First-principles data

Calculations on tetragonal CsScBrCl2 (space group P4/mmm) with PBEsol yield a crystal density of 3.949 g/cm^3, an average nearest-neighbor distance of 2.778 Å, a lattice parameter a of 5.082 Å, a cell parameter along the c axis of 5.352 Å, a Br–neighbour distance averaged over the 2 closest atoms of 2.676 Å and a Cl–neighbour distance averaged over the 2 closest atoms of 2.541 Å.
With PBEsol, we obtain for tetragonal Ni2Cu3 (space group I4/mmm) a lattice parameter a of 2.482 Å, a cell parameter along the c axis of 17.67 Å, a crystal density of 9.394 g/cm^3, an average nearest-neighbor distance of 2.478 Å and a shortest interatomic distance d_min of 2.477 Å.
With PW91, we obtain for L12 NbIr3 a N(E) within ~0.2 eV of EF of 0.408 states/eV per atom and a mean Fermi speed of 6.040 10⁵ m/s.
With r²SCAN, we obtain for a monoclinic cobalt aluminide(001) slab (space group C2/m) (15.5 Å thick film) (remark: doubtful: it includes the strain energy of another functional's geometry) a surface energy per unit area of 2.01 J/m².